When NdCuO₃ (space group #57) is calculated with r2SCAN+U, the formation energy is -2.23 eV atom⁻¹. When CoPd5Ge3 (space group P-62m) is calculated with r²SCAN, the formation energy is -0.41 eV atom⁻¹. We ran r²SCAN on NbRuIn₂Sn₃ (space group #64) and found that its formation energy is -0.03 eV atom⁻¹. When RuSbTe₄ (space group #6) is calculated with r2SCAN+rVV10, the formation energy is -0.21 eV atom⁻¹. We ran r²SCAN on TiMo₂Fe (space group #216) and found that its formation energy is -0.01 eV atom⁻¹. When ScS₂ (space group #62) is calculated with r2SCAN+rVV10, the formation energy is -1.68 eV atom⁻¹. When Co₆NiPt (space group #187) is calculated with r²SCAN, the formation energy is -0.05 eV atom⁻¹. We ran r²SCAN on Be₃N₂ (space group #230) and found that its formation energy is -0.46 eV atom⁻¹. Experimentally, Be3N2 (α, cubic, Ia-3) has a formation enthalpy of -140.6 kcal/mol (298 K). We ran r2SCAN+U on BaCo2GeO6 (space group I4/mmm) and found that its formation energy is -1.63 eV atom⁻¹. We ran r2SCAN+rVV10 on YCu₅S₄ (space group #62) and found that its formation energy is -0.74 eV atom⁻¹. We ran r2SCAN+rVV10 on CrZn3P4 (space group Pc) and found that its formation energy is -0.21 eV atom⁻¹. We ran r²SCAN on SmCr₂Si₂ (space group #139) and found that its formation energy is -0.57 eV atom⁻¹. When MgZn₂GaN₃ (space group #160) is calculated with r²SCAN, the formation energy is -0.37 eV atom⁻¹. We ran r²SCAN on CdI2-type PdTe₂ and found that its formation energy is -0.33 eV atom⁻¹. In experiments on it, the formation enthalpy is -75.75 kJ/mol (298.15 K, solution calorimetry). When GaTaMoO₇ (space group #14) (ISPIN = 1) is calculated with r2SCAN+rVV10, the formation energy is -2.45 eV atom⁻¹. When ZnZrN (space group #129) is calculated with r²SCAN, the formation energy is -1.07 eV atom⁻¹. We ran r2SCAN+rVV10 on RhZn₃As₃ (space group #4) and found that its formation energy is -0.24 eV atom⁻¹. When Ba2AgTaO5 (space group Pnna) is calculated with r²SCAN, the formation energy is -2.72 eV atom⁻¹. When Ca₂Zr₂N₂S₃ (space group #12) is calculated with r²SCAN, the formation energy is -2.06 eV atom⁻¹. When In₂S₃ (space group #156) (ISPIN = 1) is calculated with r2SCAN+rVV10, the formation energy is -0.75 eV atom⁻¹. As measured, In2S3 (I41/amd) has a formation enthalpy of -82.8 kcal/mol (Knudsen mass spectrometry). We ran r2SCAN+U on Bi₄Fe₂O₉ (space group #7) and found that its formation energy is -1.42 eV atom⁻¹. We ran r2SCAN+rVV10 on Ce₂Co₃P₂N₂ (space group #139) and found that its formation energy is -0.98 eV atom⁻¹. When RuNb₂O₇ (space group #20) is calculated with r2SCAN+rVV10, the formation energy is -2.37 eV atom⁻¹. We ran r2SCAN+rVV10 on La₂CoTiS₅ (space group #62) and found that its formation energy is -1.86 eV atom⁻¹. When Pd₃Te₂ (space group #113) is calculated with r²SCAN, the formation energy is -0.34 eV atom⁻¹. When MoCu6 (space group P-1) (no spin) is calculated with r²SCAN, the formation energy is 0.06 eV atom⁻¹. When Heusler Pd2MnAl (space group Fm-3m) is calculated with r²SCAN, the formation energy is -0.72 eV atom⁻¹. When K₂BaSnTe₄ (space group #121) is calculated with r2SCAN+rVV10, the formation energy is -1.16 eV atom⁻¹. We ran r²SCAN on Sr₃Al₈ (space group #139) and found that its formation energy is -0.27 eV atom⁻¹. When Ta₂ON₂ (space group #166) is calculated with r²SCAN, the formation energy is -1.54 eV atom⁻¹. We ran r2SCAN+rVV10 on InSbTe₂ (space group #166) and found that its formation energy is -0.20 eV atom⁻¹. We ran r2SCAN+rVV10 on OsCl₅ (space group #2) and found that its formation energy is -0.68 eV atom⁻¹.